{"compound": "AlCr4Nb5", "space_group": "P4/mmm, tetragonal", "system": "neutral Cr vacancy (VCr) (site 1 of 2), 40-atom supercell", "method": "r²SCAN", "mean outward shift of the defect site's first shell of neighbours [Å]": -0.035, "largest shift of a host atom [Å]": 0.043}
{"compound": "ZrSnGe2O7", "space_group": "C2, monoclinic", "system": "neutral Ge vacancy (VGe), 33-atom supercell", "method": "HSE", "mean outward shift of the defect site's first shell of neighbours [Å]": 0.431, "largest shift of a host atom [Å]": 1.523}